First-principles data

r2SCAN run on Ni in Pm-3n finished: D_calc = 9.072 g/cc, mean distance to the closest neighbouring atom = 2.272 Å, a = 4.413 Å, average first-shell bond length around the Ni site = 2.543 Å [experiment: Ni (cubic, Fm-3m): density 8.9 g/cm³ (293 K)]